DFT results

Formula & System & Method & Remark & Result \\
\hline
amorphous indium-gallium oxide (1:5 In:Ga) & Ga atom (neighbours O at 1.86, 1.86, 1.96, 2.01 and 2.02 Å; nearest metal Ga at 2.81 Å; 2.97 Å from the defect) at interstitial H (charge +1; as a hydroxyl; nearest metals Ga at 2.4 Å, Ga at 2.5 Å, In at 2.7 Å, Ga at 2.8 Å and Ga at 3.0 Å) & r2SCAN ΔSCF & not checked against measurements; a learned potential made the glass; without the cell's charged background, about 0.2 eV higher per unit of positive charge & Ga 2p chemical shift in binding energy, referenced to the average of all Ga sites in the defect-free film -0.17 eV \\
a-Al$_{2}$O$_{3}$ surface at a coverage of 7.2 OH/nm² & band of the symmetric C-H stretch of CH3 bonded to Si (3 modes per cell) at the reacting site after the step O-H* + SiMe3(NMe2) → O-SiMe3* + HNMe2, 1.1 nm² cell & rev-vdW-DF2 & one small patch, and a learned potential made the glass; the product may have lower forms & average interatomic distance in the bonds that stretch 1.104 angstrom \\